{"compound": "GaInPSb", "space_group": "R3m", "system": "-1.6% uniaxial strain along [0001]", "method": "PBEsol", "strain energy E_s [meV per atom]": 2.282, "uniaxial normal stress (compression negative) [GPa]": -1.670}
{"compound": "lanthanum dititanate", "space_group": "Cmc2₁, No. 36", "system": "-1% biaxial strain in the (010) plane", "method": "PBEsol", "strain energy E_s [meV per atom]": 2.940, "⟨σ_∥⟩ (tension positive) [GPa]": -3.859}
{"compound": "silica", "space_group": "Pna2₁, No. 33", "system": "+3.6% uniaxial strain along [001], other dimensions held", "method": "PBEsol", "strain energy E_s [meV per atom]": 3.220, "uniaxial normal stress (compression negative) [GPa]": 2.163}
{"compound": "FeRuTi₂O₆", "space_group": "R3, No. 146", "system": "-0.75% uniaxial strain along [11-20]", "method": "PBEsol", "strain energy E_s [meV per atom]": 0.170, "uniaxial normal stress (compression negative) [GPa]": -0.796}
{"compound": "ordered W₀.₅Mo₀.₅Se₂", "system": "two-dimensional crystal, +3.6% uniaxial strain in its plane, at right angles to a shortest lattice vector, other dimensions held", "method": "Stillinger-Weber (force field)", "strain energy E_s [meV per atom]": 14.50, "uniaxial stress (tension positive) [N/m]": 4.013}
{"compound": "ordered Mg₀.₅Zn₀.₅O", "space_group": "P3m1, No. 156", "system": "+2% biaxial strain in the (11-20) plane", "method": "PBEsol", "strain energy E_s [meV per atom]": 5.119, "⟨σ_∥⟩ (tension positive) [GPa]": 3.702}
{"compound": "SnRbCsI₆", "space_group": "F-43m, No. 216", "system": "+2.25% uniaxial strain along [111], other dimensions held", "method": "PBEsol+D3(BJ)", "strain energy E_s [meV per atom]": 1.884, "uniaxial normal stress (compression negative) [GPa]": 0.686}
{"compound": "ordered Hf₀.₅Zr₀.₅N", "space_group": "Pmma, No. 51", "system": "-2.4% biaxial strain in the (010) plane", "method": "PET-MAD-S 1.6 (machine-learned potential)", "strain energy E_s [meV per atom]": 24.38, "⟨σ_∥⟩ (tension positive) [GPa]": -14.36}
{"compound": "ordered GaTe₀.₂₅Se₀.₇₅", "space_group": "P-3m1, No. 164", "system": "+2.25% shear strain between [11-20] and [0001]", "method": "r2SCAN+D3(BJ)", "strain energy E_s [meV per atom]": 0.381, "σ_shear [GPa]": 0.194}
{"compound": "Ga3AlP3As", "space_group": "Amm2", "system": "+2.4% uniaxial strain along [100], other dimensions held", "method": "PET-OMAD-S+D3(BJ) (machine-learned potential)", "strain energy E_s [meV per atom]": 5.058, "uniaxial normal stress (compression negative) [GPa]": 3.297}
{"compound": "CsKSiF6", "space_group": "F-43m", "system": "+1.5% uniaxial strain along [110], other dimensions held", "method": "PET-OMAD-S (machine-learned potential)", "strain energy E_s [meV per atom]": 0.291, "uniaxial normal stress (compression negative) [GPa]": 0.347}
{"compound": "NbZrF₆", "space_group": "Fm-3m, No. 225", "system": "-1.5% biaxial strain in the (001) plane", "method": "PET-OMat-S (machine-learned potential)", "strain energy E_s [meV per atom]": 5.706, "⟨σ_∥⟩ (tension positive) [GPa]": -3.333}
{"compound": "Mo₂CeCSi₂", "space_group": "P4/mmm, No. 123", "system": "+1.5% biaxial strain in the (110) plane", "method": "PBEsol", "strain energy E_s [meV per atom]": 6.022, "⟨σ_∥⟩ (tension positive) [GPa]": 4.477}
{"compound": "SnGeS₂Se₂", "system": "two-dimensional crystal, +2% uniaxial strain along a shortest lattice vector, other dimensions held", "method": "PBEsol", "strain energy E_s [meV per atom]": 3.228, "uniaxial stress (tension positive) [N/m]": 1.342}
{"compound": "indium nitride", "system": "+0.8% biaxial strain in the (0001) plane", "method": "LDA", "strain energy E_s [meV per atom]": 1.362, "⟨σ_∥⟩ (tension positive) [GPa]": 2.113}
{"compound": "WTi", "space_group": "Cmmm, No. 65", "system": "+3.6% shear strain between [010] and [100]", "method": "PET-MAD-S 1.6 (machine-learned potential)", "strain energy E_s [meV per atom]": 5.210, "σ_shear [GPa]": 2.901}